DFT results

| compound | symmetry | case | method | result | experiment |
|---|---|---|---|---|---|
| spinel Ag2MoO4 | - | - | r2SCAN meta-GGA | theoretical density 6.21 g/cc; energy relative to the most stable decomposition products -25 meV/atom; atomization energy per atom 4.56 eV/atom | density 6.18 g/cm³ |
| CaHf(BO3)2 (01-12) | R-3 | - | r2SCAN+rVV10 | semi-local DFT electron affinity (EA) 2.14 eV; ionization potential (semilocal DFT) 7.86 eV | - |
| ordered Hg0.5Zn0.5S (10-14) | R3m | - | r2SCAN meta-GGA | specific surface energy 0.4 J m-2 | - |
| ellisite (Tl3AsS3) | R3m | - | HSE06 hybrid DFT | calculated bandgap 1.7 eV | - |
| PbZrO4 | I41/a | - | G0W0@r2SCAN | calculated G₀W₀ quasiparticle band gap 3.06 eV | - |
| Ti6PtSn | Pm-3 | - | r2SCAN meta-GGA | bulk modulus K 142 GPa | - |
| orthorhombic YPdAl | - | - | r2SCAN meta-GGA | cell volume per atom 20 A^3/atom | - |
| ordered Zr0.5Ti1.5InN (10-11) | P3m1 | - | r2SCAN meta-GGA | specific surface energy 1.6 J m-2 | - |
| Ni20Al3B6 | Fm-3m | - | r2SCAN meta-GGA | shear modulus G 100 GPa; modulus of elasticity 263 GPa | - |
| SrNiSn3 | I4mm | - | DFT (PBEsol) | magnetic moment per atom 0.0 μB/atom | - |
| Tl2Cu2Hf3Se8 | C2/m | - | HSE06 with spin-orbit coupling where it matters, averaged at 300 K, over all directions | direction-averaged hole mass from HSE06 0.47 mₑ | - |
| CsCu2TaSe4 | Ama2 | (010) surface | r2SCAN+rVV10 | ionization potential (IP) 4.2 eV | - |
| Ag2BeGeS4 (100) | I-4 | - | r2SCAN meta-GGA | specific surface energy 0.6 J m-2 | - |
| zircon TbVO4 (100) | - | - | the study of adsorption in HSE06 (starting from r2SCAN's structures) | H2O adsorption energy (HSE06) -0.75 eV; NH3 adsorption energy (HSE06) -0.86 eV; E_ads(H2O) − E_ads(NH3) (HSE06) 0.11 eV | - |
| CoIr2 | Immm | - | r2SCAN meta-GGA | shear modulus G 169 GPa; modulus of elasticity 428 GPa | - |
| Rb2HgSnSe4 | I-42m | - | DD-RSH-CAM with spin-orbit coupling | calculated bandgap 2.9 eV | - |